Simulation summary

Task: estimate the r²SCAN result for RuTeSe (space group No. 198).
Answer: G 90.5 GPa, tensile modulus 221 GPa, Poisson's ratio ν 0.22, D_calc 8.51 g cm⁻³, inverse volume compressibility 131 GPa and AU 0.24

Task: estimate the r²SCAN result for the rhodium silicide Rh3Si2 (space group No. 164).
Answer: G 99.0 GPa, tensile modulus 259 GPa, Poisson's ratio ν 0.31, D_calc 8.79 g cm⁻³, inverse volume compressibility 224 GPa and AU 0.54

Task: estimate the r²SCAN result for Sr3ScZn4 intermetallic (space group No. 123).
Answer: G 23.2 GPa, tensile modulus 57.4 GPa, Poisson's ratio ν 0.24, D_calc 4.56 g cm⁻³, inverse volume compressibility 36.5 GPa and AU 0.35

Q: What does r²SCAN give for the strontium copper silicide SrCu3Si (space group No. 129)?
A: The G is 30.7 GPa, the tensile modulus is 81.9 GPa, the Poisson's ratio ν is 0.33, the D_calc is 5.81 g cm⁻³, the inverse volume compressibility is 81.5 GPa and the AU is 1.6.